DFT results

## tetragonal TaO (P4/nmm, no. 129)
HSE results
average DOS within approximately ±0.2 eV of the Fermi level: 0.538 states/eV per atom
⟨v_F⟩: 4.524 10⁵ m/s

## trigonal La2Pd3NiAl2 (P3m1, no. 156)
HSE results
average DOS within approximately ±0.2 eV of the Fermi level: 0.423 states/eV per atom